Computed values

At the harmonic transition-state theory on r²SCAN+rVV10//rev-vdW-DF2 level, the conversion of adsorbed CH2CHC(O)CHCCHC and adsorbed oxygen into adsorbed CHCHC(O)CHCCHC and adsorbed OH on Ni(111) (remark: the same calculation in rev-vdW-DF2 missed its lab check on barriers) shows a log10 of the forward reaction rate per site in s⁻¹ at unit coverages and 200 °C of -0.1, a log10 of the forward reaction rate per site in s⁻¹ at unit coverages and 300 °C of 2.2, a log10 of the forward reaction rate per site in s⁻¹ at unit coverages and 400 °C of 3.8 and a log10 of the reverse reaction rate per site in s⁻¹ at unit coverages and 300 °C of 3.1.

According to DFT-r2SCAN, Al vacancy in Os2Al3 [I4/mmm] (remark: this method missed its lab check on diffusion in compounds; uses lower magnetic states in which it wasn't relaxed) has a migration barrier in the basal plane of 0.99 eV, an activation enthalpy of diffusion perpendicular to c, ΔHf + ΔHm, at stoichiometry and 300 °C of 3.52 eV, a c-axis migration barrier of 2.21 eV and an Ea of diffusion along [001], formation energy included, stoichiometric material at 300 °C of 4.74 eV.